Computed values

Cd8ZrTi7O24 [R3] by r2SCANh -> magnetic moment 0.00 Bohr magnetons per atom